According to DFT-LDA, tetragonal P42/nmc Hf0.25Zr0.75O2 with Si substituting 6.25% of the cations (fully relaxed, single Zr23Hf7Si2O64 SQS) (remark: not checked against measurements) has a shortest edge of the pseudocubic cell of 5.009 Å, a middle edge of the pseudocubic cell of 5.016 Å and a longest edge of the pseudocubic cell of 5.121 Å.

At the r²SCAN+rVV10 level, Mg:HfO2, monoclinic P21/c, with Mg on 3.12% of cation sites, compensating V_O on 1.56% and uncompensated V_O on 3.12% of O sites (fully relaxed, single Hf31MgO61 SQS) (remark: not checked against measurements) shows a shortest edge of the pseudocubic cell of 5.089 Å, a middle edge of the pseudocubic cell of 5.171 Å and a longest edge of the pseudocubic cell of 5.244 Å.

According to DFT-LDA, monoclinic Hf0.75Zr0.25O2, space group P21/c, with Si substituted on 6.25% of the cation sublattice (fully relaxed, single Hf23Zr7Si2O64 SQS) (remark: not checked against measurements) has a shortest edge of the pseudocubic cell of 5.064 Å, a middle edge of the pseudocubic cell of 5.072 Å and a longest edge of the pseudocubic cell of 5.271 Å.

According to r²SCAN+rVV10, antipolar orthorhombic (Pbca) ZrO2 co-doped with 6.25 cat.% Y and 6.25 cat.% V (fully relaxed, single Zr28Y2V2O64 SQS) (remark: not checked against measurements) has a shortest edge of the pseudocubic cell of 5.025 Å, a middle edge of the pseudocubic cell of 5.082 Å and a longest edge of the pseudocubic cell of 5.249 Å.

At the r2SCAN meta-GGA level, AFE Pbca ZrO2 containing substitutional C (3.12% of anion sites) and compensating O vacancies (3.12% of O sites) (Zr32C2O60 cell at its equilibrium lattice parameters) (remark: not checked against measurements) shows a shortest edge of the pseudocubic cell of 5.077 Å, a middle edge of the pseudocubic cell of 5.123 Å and a longest edge of the pseudocubic cell of 5.247 Å.

According to r²SCAN+rVV10, tetragonal P42/nmc Hf0.75Zr0.25O2 with Ge substituting 3.12% of the cations (fully relaxed, single Hf23Zr8GeO64 SQS) (remark: not checked against measurements) has a shortest edge of the pseudocubic cell of 5.051 Å, a middle edge of the pseudocubic cell of 5.051 Å and a longest edge of the pseudocubic cell of 5.184 Å.

At the DFT-LDA level, gadolinium-doped HfO2 in the polar Pca2_1 phase, Gd on 12.5% of cation sites with compensating V_O on 3.12% of O sites (+2% biaxial strain relative to the polar phase's (001) plane, lowest-energy orientation for this phase, one Hf28Gd4O62 SQS cell) (remark: not checked against measurements) shows a shortest edge of the pseudocubic cell of 4.963 Å, a middle edge of the pseudocubic cell of 5.124 Å and a longest edge of the pseudocubic cell of 5.302 Å.

According to DFT-LDA, antipolar orthorhombic (Pbca) Hf0.5Zr0.5O2 with Ce on 12.5% of the cation sites (clamped to the polar phase's (001) plane at -2% biaxial strain, in its own lowest orientation, one quasi-random Hf14Zr14Ce4O64 cell) (remark: not checked against measurements) has a shortest edge of the pseudocubic cell of 4.949 Å, a middle edge of the pseudocubic cell of 5.125 Å and a longest edge of the pseudocubic cell of 5.242 Å.

At the r2SCAN meta-GGA level, monoclinic (P21/c) ZrO2 with Tb on 12.5% of the cation sites and compensating vacancies on 3.12% of the O sites (stress-free, one quasi-random Zr28Tb4O62 cell) (remark: not checked against measurements) shows a shortest edge of the pseudocubic cell of 5.201 Å, a middle edge of the pseudocubic cell of 5.249 Å and a longest edge of the pseudocubic cell of 5.358 Å.

At the r2SCAN meta-GGA level, non-polar orthorhombic (Pbcn) Hf0.5Zr0.5O2 with N on 1.56% of the anion sites and F on 1.56% of the anion sites (fully relaxed, single Hf16Zr16O62NF SQS) (remark: not checked against measurements) shows a shortest edge of the pseudocubic cell of 4.952 Å, a middle edge of the pseudocubic cell of 5.232 Å and a longest edge of the pseudocubic cell of 5.731 Å.

At the DFT-LDA level, lanthanum-doped Hf0.5Zr0.5O2, antipolar orthorhombic phase (Pbca), 12.5% of cation sites doped, 3.12% of oxygen sites vacant as compensation (0% biaxial strain relative to the polar phase's (111) plane, lowest-energy orientation for this phase, one Hf14Zr14La4O62 SQS cell) (remark: not checked against measurements) shows a shortest edge of the pseudocubic cell of 5.039 Å, a middle edge of the pseudocubic cell of 5.116 Å and a longest edge of the pseudocubic cell of 5.228 Å.

According to r²SCAN+rVV10, C-doped m-Hf0.5Zr0.5O2 (P21/c), 1.56% of anion sites substituted, with 1.56% compensating O vacancies (fully relaxed, single Hf16Zr16CO62 SQS) (remark: not checked against measurements) has a shortest edge of the pseudocubic cell of 5.124 Å, a middle edge of the pseudocubic cell of 5.201 Å and a longest edge of the pseudocubic cell of 5.300 Å.

According to r2SCAN meta-GGA, antipolar orthorhombic (Pbca) HfO2 with Ce on 12.5% of the cation sites (clamped to the polar phase's (001) plane at -2% biaxial strain, in its own lowest orientation, one quasi-random Hf28Ce4O64 cell) (remark: not checked against measurements) has a shortest edge of the pseudocubic cell of 4.983 Å, a middle edge of the pseudocubic cell of 5.183 Å and a longest edge of the pseudocubic cell of 5.283 Å.

According to DFT (PBEsol), antipolar orthorhombic (Pbca) HfO2 co-doped with 6.25 cat.% Mg and 12.5 cat.% Nb (fully relaxed, single Hf26Nb4Mg2O64 SQS) (remark: not checked against measurements) has a shortest edge of the pseudocubic cell of 4.967 Å, a middle edge of the pseudocubic cell of 5.030 Å and a longest edge of the pseudocubic cell of 5.197 Å.

At the DFT-LDA level, the tetragonal (P42/nmc) phase of ZrO2 with cation-site Sc on 6.25% of cation sites and anion-site Cl on 3.12% of anion sites (fully relaxed, single Zr30Sc2O62Cl2 SQS) (remark: not checked against measurements; the tetragonal cell is distorted, and is tetragonal only on average) shows a shortest edge of the pseudocubic cell of 5.065 Å, a middle edge of the pseudocubic cell of 5.081 Å and a longest edge of the pseudocubic cell of 5.171 Å.

According to DFT (PBEsol), barium-doped ZrO2, antipolar orthorhombic phase (Pbca), 6.25% of cation sites doped, 3.12% of oxygen sites vacant as compensation (+2% biaxial strain relative to the polar phase's (111) plane, lowest-energy orientation for this phase, one Zr30Ba2O62 SQS cell) (remark: not checked against measurements) has a shortest edge of the pseudocubic cell of 5.067 Å, a middle edge of the pseudocubic cell of 5.179 Å and a longest edge of the pseudocubic cell of 5.336 Å.

At the DFT-LDA level, P21/c ZrO2 with 3.12% of the cations replaced by La and 3.12% by V (fully relaxed, single Zr30LaVO64 SQS) (remark: not checked against measurements) shows a shortest edge of the pseudocubic cell of 5.090 Å, a middle edge of the pseudocubic cell of 5.192 Å and a longest edge of the pseudocubic cell of 5.230 Å.

According to r²SCAN+rVV10, tetragonal (P42/nmc) HfO2 with Ho on 18.8% of the cation sites and compensating vacancies on 4.69% of the O sites (stress-free, one quasi-random Hf26Ho6O61 cell) (remark: not checked against measurements; the tetragonal cell is distorted, and is tetragonal only on average; nearer to cubic than to tetragonal) has a shortest edge of the pseudocubic cell of 5.106 Å, a middle edge of the pseudocubic cell of 5.115 Å and a longest edge of the pseudocubic cell of 5.138 Å.

According to DFT (PBEsol), O-deficient antipolar orthorhombic (Pbca) Hf0.5Zr0.5O2 with 1.56% of the O sites vacant, uncompensated (-2% biaxial strain relative to the polar phase's (111) plane, lowest-energy orientation for this phase, one Hf16Zr16O63 SQS cell) (remark: not checked against measurements) has a shortest edge of the pseudocubic cell of 4.978 Å, a middle edge of the pseudocubic cell of 5.014 Å and a longest edge of the pseudocubic cell of 5.194 Å.

At the r2SCAN meta-GGA level, tetragonal (P42/nmc) HfO2 with Ba on 6.25% of the cation sites and compensating vacancies on 3.12% of the O sites (clamped to the polar phase's (111) plane at 0% biaxial strain, in its own lowest orientation, one quasi-random Hf30Ba2O62 cell) (remark: not checked against measurements; the tetragonal cell is distorted, and is tetragonal only on average) shows a shortest edge of the pseudocubic cell of 5.099 Å, a middle edge of the pseudocubic cell of 5.167 Å and a longest edge of the pseudocubic cell of 5.201 Å.

At the DFT (PBEsol) level, polar orthorhombic (Pca21) HfO2 with Er on 6.25% of the cation sites and compensating vacancies on 1.56% of the O sites (clamped to the polar phase's (001) plane at -2% biaxial strain, in its own lowest orientation, one quasi-random Hf30Er2O63 cell) (remark: not checked against measurements) shows a shortest edge of the pseudocubic cell of 4.931 Å, a middle edge of the pseudocubic cell of 5.135 Å and a longest edge of the pseudocubic cell of 5.262 Å.

At the r²SCAN+rVV10 level, yttrium-doped HfO2 in the polar Pca2_1 phase, Y on 12.5% of cation sites with compensating V_O on 3.12% of O sites (+2% biaxial strain relative to the polar phase's (111) plane, lowest-energy orientation for this phase, one Hf28Y4O62 SQS cell) (remark: not checked against measurements) shows a shortest edge of the pseudocubic cell of 5.104 Å, a middle edge of the pseudocubic cell of 5.134 Å and a longest edge of the pseudocubic cell of 5.272 Å.

At the DFT-LDA level, antipolar orthorhombic (Pbca) HfO2 with N on 1.56% of the anion sites and F on 1.56% of the anion sites (stress-free, Hf32O62NF cell) (remark: not checked against measurements) shows a shortest edge of the pseudocubic cell of 4.954 Å, a middle edge of the pseudocubic cell of 5.010 Å and a longest edge of the pseudocubic cell of 5.176 Å.

At the DFT-LDA level, tetragonal (P42/nmc) Hf0.75Zr0.25O2 with Mg on 3.12% of the cation sites and compensating vacancies on 1.56% of the O sites (stress-free, one quasi-random Hf23Zr8MgO63 cell) (remark: not checked against measurements) shows a shortest edge of the pseudocubic cell of 5.010 Å, a middle edge of the pseudocubic cell of 5.010 Å and a longest edge of the pseudocubic cell of 5.090 Å.